Calculations on Al at the Ni position (AlNi) in nickelous chloride (space group No. 186) (1 in 18) with rVV10 yield a net spin moment of the cell of 33 μB and a largest spin moment on one atom of 1.484 μB. Calculations on a neutral Se vacancy (3-fold site) in SrCuMnSe3 (space group Cmcm) (36-atom cell) with HSEsol yield a net spin moment of the cell of 26.02 μB and a largest spin moment on one atom of 4.500 μB. With DFT-PBEsol, we obtain for Cr at the Al position (CrAl) in aluminium diboride (space group No. 191) (12.5% Cr) (remark: doubtful) a net spin moment of the cell of 1.23 μB and a largest spin moment on one atom of 1.051 μB. Calculations on Te at the I position (TeI) (site 2 of 2) in Br1 I4 Na5 (space group No. 139) (1 in 12) with M11 yield a net spin moment of the cell of 1 μB and a largest spin moment on one atom of 0.545 μB. With r2SCAN+rVV10, we obtain for Si at the O position (SiO) in delafossite YCuO₂ (space group No. 166) (1 in 14) a net spin moment of the cell of 2 μB and a largest spin moment on one atom of 0.362 μB. With r2SCAN+D3(BJ), we obtain for Ca substituting for Ga in wurtzite GaAs (space group P63mc) (1 in 18) (remark: doubtful) a net spin moment of the cell of 0.249 μB and a largest spin moment on one atom of 0.022 μB. With DFT (r2SCAN), we obtain for Mn substituting for Cu in Cu2HgSnTe4 (space group I-42m) (1 in 8) (remark: doubtful: the moment doesn't fit the electron count, so bands are partly filled on this k-mesh) a net spin moment of the cell of 4.903 μB and a largest spin moment on one atom of 4.317 μB. Calculations on Sb at the Si position (SbSi) in silicon(IV) oxide (space group No. 182) (1 in 12) with DFT (r2SCAN) yield a net spin moment of the cell of 1.002 μB and a largest spin moment on one atom of 0.258 μB.